Computed values

Formula  System  Functional  Quadrupole coupling eQVzz/h of ²⁷Al [MHz]  Net spin on the atom (in its Voronoi cell) [electrons]
sapphire (Al2O3)  Y-for-Al substitution (Y_Al), charge +1, spin 1/2, about C1 symmetry, nucleus: Al with 6 O at 1.84 to 1.96 Å, 1.94 Å from the atom with the most spin  DD-PBE0 on HSE06 geometries  3.99  -0.002
w-AlN  Si-for-N substitution (Si_N), charge +2, spin 3/2, about C3v symmetry, nucleus: Al with 4 N at 1.86 to 1.90 Å, 4.9 Å from the atom with the most spin, mean of 6 alike  PBEsol on HSE06 geometries  -3.53  0.007